DFT results

With PBEsol, we obtain for NiO (space group P3m1) a spectral reflectance at 589 nm of 67.49 %, a refractive index at 589 nm of 1.181, an imaginary refractive index (589 nm) of 3.126, a refractive index at 193 nm of 1.508 and an imaginary refractive index (193 nm) of 1.155. In the lab, NiO (bunsenite) shows a refractive index of 2.37 (at 671 nm, mineral, lithium light).

With PBEsol+DMFT, we obtain for NiAuAgIn2 (space group P3m1) (-1% uniaxial strain along [11-20]) a calculated energy gap of 0.00 eV.

With r2SCAN, we obtain for Ni3FePt4 (space group P4/mmm) a cell volume per atom of 13.3 Å3/atom.

Calculations on Al3B2Sb5 (space group I-4m2) (under biaxial strain of -4.5% in the (001) plane, other dimensions fixed) with PET-MAD-S 1.6+D3(BJ) (machine-learned potential) yield a strain energy of 50.83 meV/atom and a mean in-plane normal stress in the tension-positive convention of -8.178 GPa.

With PBEsol, we obtain for Fe2Sn (space group P-3m1) (FM ordering) a DOS near E_F (about ±0.4 eV) of 1.065 states/eV per atom, a spin polarisation of the electronic states near the Fermi level of -40.31 % and a maximum atom-resolved spin moment of 2.619 μ_B.

With HSEsol, we obtain for TeI4 (space group I41/amd) (-2.4% biaxial strain in the (001) plane) (remark: doubtful: the step to a band edge, which was taken from another method's bands, may not hold here) a calculated E_g^dir of 2.388 eV.

Calculations on Ta8Re (space group I4/mmm) with PBEsol yield a softest optical mode frequency at q = 0 (negative if unstable) of 87.96 cm⁻¹.

Calculations on HfZrTiTe6 (space group Cm) with r2SCAN+D3(BJ) yield a cell length a of 15.02 Å, a b of 3.907 Å, a c of 9.518 Å, a density of 6.763 g/cm3, a mean nearest-neighbour distance of 2.827 Å and a lattice parameter β (conventional cell) of 107.8 °.

Calculations on Na2MgSnSSe3 (space group Cm) with HSE06 yield a m_e* of 0.28 m_0.

With PBEsol, we obtain for NbRu2Zn (space group Fm-3m) (same cell size and shape as WRu2Zn) a c44 of 127.2 GPa, a VRH Poisson's ratio of 0.342, an aggregate compressional wave velocity V_P of 6.125 km s⁻¹, a polycrystalline shear wave velocity of 2.998 km s⁻¹ and a θ_D^el of 417.4 K.

With PBEsol, we obtain for Fe9Al8In4 (space group P1) a cell volume per atom of 14.3 Å3/atom.

With HSE06, we obtain for Cd4GeSiO8 (space group P2/m) (+0.8% biaxial strain in the (010) plane) a longest Si–neighbour distance in the first coordination sphere of 1.909 Å.

Calculations on Rh3Cu2 (space group R-3m) with TM yield a DOS near E_F (about ±0.2 eV) of 1.069 states/eV per atom.

Calculations on BaAg2HfSe4 (space group I222) with PET-OMAD-S (machine-learned potential) yield a B_0 of 35 GPa.

Calculations on W2ReSSe5 (space group Cm) (+1.5% biaxial strain in the (001) plane) with r2SCAN+D3(BJ) yield a cell length a of 5.763 Å, a b of 9.914 Å, a c of 6.674 Å, a density of 8.893 g/cm3, a mean nearest-neighbour distance of 2.467 Å and a d_min(Re–first shell) of 2.371 Å.

Calculations on In2SnO (space group P63/mmc) with MACE-MPA-0 (machine-learned potential) yield a softest optical mode frequency at q = 0 (negative if unstable) of -151.5 cm⁻¹.

Calculations on KNaPo (space group P4/nmm) with vdW-DF-cx yield a calculated energy gap of 1.32 eV.

Calculations on BaCuCrF6 (space group C2) with r2SCAN yield an E_form of -3.00 eV atom⁻¹.

With r2SCAN, we obtain for La5InSe4 (space group I4/m) (+2% uniaxial strain along [110]) a cell volume per atom of 30.2 Å3/atom.

Calculations on TiVB6 (space group Cm) with PBEsol yield a softest optical mode frequency at q = 0 (negative if unstable) of 330.4 cm⁻¹.

Calculations on Sc2FeCo3 (space group R-3m) with HSE06 yield an E_form of -0.29 eV atom⁻¹.

With PET-OMat-S (machine-learned potential), we obtain for Hf2MnCo3 (space group P63/mmc) (remark: not the ground state) a softest optical mode frequency at q = 0 (negative if unstable) of 61.84 cm⁻¹.

With WC, we obtain for CrO (space group P42/mmc) a maximum atom-resolved spin moment of 2.979 μ_B.

Calculations on TaNb3S8 (space group Imm2) (at 3 GPa) with GFN1-xTB (tight binding) yield a DOS near E_F (about ±0.4 eV) of 0.905 states/eV per atom.

Calculations on PbHgSe2 (space group I-42d) with LDA yield a directionally averaged hole effective mass (harmonic mean) of 0.815 m_0.

Calculations on MoRu3 (space group Pmm2) with TASK yield a DOS near E_F (about ±0.2 eV) of 0.848 states/eV per atom and a Fermi velocity averaged over the Fermi surface of 4.959 10⁵ m/s.

With GAM, we obtain for AuCuBr6 (space group R-3) a cell volume per atom of 30.1 Å3/atom.

Calculations on CoRu2Au (space group P4/mmm) with r2SCAN-L (remark: doubtful) yield a total magnetic moment per atom of 0.52 μ_B/atom.

With TASK, we obtain for C14H10N4O4 (space group P-1) a calculated E_g^dir of 3.163 eV.

With LDA, we obtain for In2Ga2BAs5 (space group R3m) a DOS near E_F (about ±0.2 eV) of 0.035 states/eV per atom.

With r2SCAN+D3(BJ), we obtain for ordered Sn0.75Si0.25SSe (space group P2/m) a calculated E_g^dir of 1.274 eV.

Calculations on Co6Li2CdSi3 (space group Cmmm) with PBEsol yield a calculated energy gap of 0.00 eV.